Computed values

With BLYP+SOC, we obtain for manganese disilicide (I4/mmm, no. 139) a net moment of 0.31 μB per atom.

Calculations on EuIr2Si2 (I4/mmm) with PBEsol yield a net moment of 1.35 μB per atom.

Calculations on Np2Rh2In (P4/mbm, no. 127) with PBEsol+SOC yield a net moment of 1.10 μB per atom.

With PBEsol, we obtain for a (010) film of Fe2CoPt3 (film thickness ca. 11 Å, Miller indices {110} in the underlying tetragonal lattice, Ru substitution at the outermost Fe positions) a net moment of 1.24 μB per atom.

Calculations on Mn3GeC (I4/mcm) with BEEF-vdW yield a net moment of 0.89 μB per atom.

With r2SCAN+rVV10, we obtain for a (100)-oriented surface of FeCo5Ni2 (I4/mmm, no. 139) (film thickness 8.7 Å) a net moment of 1.74 μB per atom.

With PBEsol, we obtain for Co5Ga4Ge (P4/mmm, no. 123) a net moment of 0.16 μB per atom.

With rVV10, we obtain for a sheet of gadolinium tritelluride (Cmcm, no. 63) (1 monolayer) a net moment of 1.75 μB per atom.

With PBEsol, we obtain for a (110)-oriented surface of Mn2GaGe (I4mm, no. 107) (film thickness 3.8 Å) (remark: doubtful) a net moment of 0.19 μB per atom.

Calculations on a (10-11)-oriented surface of Co2PdNi2 (R-3m, no. 166) (film thickness 8.8 Å) with r2SCAN+rVV10 yield a net moment of 1.14 μB per atom.

With HSE06, we obtain for Mg4MnCd3S4Te4 (Cm, no. 8) a net moment of 0.31 μB per atom.

With r2SCAN, we obtain for a (110) film of vanadium dioxide (thickness t ≈ 13 Å) a net moment of 0.33 μB per atom.

Calculations on a (110)-oriented surface of Hf3Mn2Ir (P4/mmm, no. 123) (film thickness 8.9 Å) with PBEsol yield a net moment of 0.45 μB per atom.

Calculations on FePd8Cu2 (C2/m) with r2SCAN+rVV10 yield a net moment of 0.51 μB per atom.

Calculations on Pt5Ni (Cmmm) with PBEsol+SOC yield a net moment of 0.17 μB per atom.

With PBEsol, we obtain for a (11-20)-oriented surface of Rb2RhF6 (P-3m1, no. 164) (film thickness 8.8 Å) a net moment of 0.11 μB per atom.